Computed values

Compound	Symmetry	System	Theory	Remark	Result
strontium pyrovanadate	P-1, No. 2	neutral Sr self-interstitial, 44-atom host supercell	DFT-HSE06	-	computed largest Eg near the Fermi energy 2.196 eV; computed E_gap (HOMO-LUMO) 2.196 eV; net magnetic moment of the simulation cell (spin only) 2 μ_B; maximum local spin moment 0.769 μ_B
Au2In3P2Sb3	C2/m, No. 12	-	DFT-PBEsol	-	average volume per atom 22.7 Å³ per atom
(010)-oriented As2Sc3 surface	Pnma, No. 62	7.7 Å slab	DFT (LDA)	-	DOS within ~0.2 eV of EF 0.977 states/eV per atom
K4RuN6O12	R-3	neutral K vacancy (site 2 of 2), 46-atom cell	DFT-PBEsol	doubtful: the run may have ended in a false, metastable or unconverged electronic or spin state	maximum local spin moment 0.324 μ_B
MgSb4Sr4Zn	Cm, No. 8	-	DFT-HSE06	-	cell parameter a 17.71 Å; lattice parameter b 4.715 Å; lattice parameter c 7.982 Å; crystal density 4.622 g/cm3; average distance from each atom to its closest neighbor 3.018 Å; lattice angle β of the conventional cell 90.94 °
(100)-oriented Ag2Al6Ga surface	C2/m, No. 12	4.2 Å slab	DFT-r2SCAN	-	average distance from each atom to its closest neighbor 2.819 Å; distance between the top and bottom atomic planes of the slab 2.824 Å; smallest interatomic separation 2.798 Å
indium disilicate	Fd-3m, No. 227	Zn-for-In substitution, on 1 of 8 sublattice sites	DD-RSH-CAM	-	computed E_gap (HOMO-LUMO) 0.000 eV; net magnetic moment of the simulation cell (spin only) 1 μ_B; maximum local spin moment 0.208 μ_B
Ni3AuIn8	Ibam	-	DFT-PBEsol	-	formation energy per atom -0.15 eV/atom
(100)-oriented InO8V2Y surface	I-4m2, No. 119	7.0 Å slab	r2SCAN+D3(BJ)-ATM	-	electron affinity (EA) 4.62 eV
Al3Ga7	P-1, No. 2	neutral vacancy on the Ga sublattice (site 3 of 4), in the gallium-rich limit, using a cell of 30 atoms	DFT-r2SCAN	-	ΔEf 0.05 eV
Mn3Fe2Co2	R3m	(11-20) surface, 3.6 Å film	DFT-HSE06	doubtful	workfunction 3.53 eV
(110)-oriented C2CuRb surface	P4/mmm, No. 123	12.6 Å slab	DFT-HSE06	-	electron affinity (EA) 2.15 eV